DFT results

* amorphous InGaZnO₄, O atom (bonded to 1 In, 1 Ga and 1 Zn; 3.11 Å from the defect) at an O vacancy holding one H (charge +1; as H on metal; the missing O was bonded to 3 In and 1 Zn; nearest metals Zn at 1.8 Å, In at 2.2 Å, In at 2.3 Å, In at 2.5 Å and Zn at 3.0 Å): HSE06 on r2SCAN geometries (remark: such values missed their lab check; a learned potential made the glass) ¹⁷O quadrupolar coupling constant C_Q 4.12 MHz